Computed values

With HISS, we obtain for H_i defect in amorphous In-Si oxide, cation ratio In:Si = 14:1 (EF at CBM, ½H2 as reference state, 152-atom structure no. 3) (remark: a learned potential made the glass; the activation energy is too high, to judge by measurements on In-Ga-Zn oxides) a combined formation (lowest) and long-range migration energy, E_f + Eb, in the +1 charge state of 0.10 eV.
Calculations on H at an interstitial site in amorphous In-Hf-Zn oxide (In:Hf:Zn = 3:1:2 at. ratio) (EF at CBM, ½H2 as reference state, 145-atom structure no. 2) with DD-PBE0 (remark: a learned potential made the glass; the activation energy is too high, to judge by measurements on In-Ga-Zn oxides) yield a combined formation (lowest) and long-range migration energy, E_f + Eb, in the +1 charge state of 0.73 eV.
With HSE06 (relaxed in HSE06), we obtain for H at an interstitial site in amorphous In-Ga-Zn oxide (In:Ga:Zn = 2:1:2 at. ratio) (EF at CBM, ½H2 as reference state, 161-atom structure no. 5) (remark: a learned potential made the glass; the activation energy is too high, to judge by measurements) a combined formation (lowest) and long-range migration energy, E_f + Eb, in the +1 charge state of 0.10 eV.
With DD-PBE0, we obtain for H_i defect in amorphous Sn-Zn oxide, cation ratio Sn:Zn = 1:1 (EF at CBM, ½H2 as reference state, 155-atom structure no. 3) (remark: a learned potential made the glass; the activation energy is too high, to judge by measurements on In-Ga-Zn oxides) a combined formation (lowest) and long-range migration energy, E_f + Eb, in the +1 charge state of 0.37 eV.
Calculations on interstitial H in amorphous Sn-Zn oxide (Sn:Zn = 1:2) (154-atom sample no. 5, Fermi level at the conduction band minimum, against ½H2) with HSE06 (relaxed in HSE06) (remark: a learned potential made the glass; the activation energy is too high, to judge by measurements on In-Ga-Zn oxides) yield a combined formation (lowest) and long-range migration energy, E_f + Eb, in the +1 charge state of 0.22 eV.
With HISS, we obtain for interstitial H in amorphous In-W oxide (In:W = 14:1) (156-atom sample no. 3, Fermi level at the conduction band minimum, against ½H2) (remark: a learned potential made the glass; the activation energy is too high, to judge by measurements on In-Ga-Zn oxides) a combined formation (lowest) and long-range migration energy, E_f + Eb, in the +1 charge state of 0.25 eV.
With HISS, we obtain for H_i defect in amorphous In-Mg oxide, cation ratio In:Mg = 5:1 (EF at CBM, ½H2 as reference state, 145-atom structure no. 4) (remark: a learned potential made the glass; the activation energy is too high, to judge by measurements on In-Ga-Zn oxides) a combined formation (lowest) and long-range migration energy, E_f + Eb, in the +1 charge state of 0.27 eV.